Simulation summary

At the HISS level, K2ScSbTe2S2 in P2/m shows a theoretical band gap of 1.56 eV. According to DFT (r2SCAN), YTi₃ in Cmcm has a formation energy per atom of 0.23 eV/atom.